DFT results

* Fr₆BaCl₈ (space group Fm3̄m): r²SCAN+rVV10 shifted to the HSE06 gap refractive index at long wavelengths 1.57, electronic permittivity 2.48, refractive index at 589 nm 1.59, Abbe number 46, onset of direct absorption at 1 per μm 5.92 eV, calculated onset above band gap 0.21 eV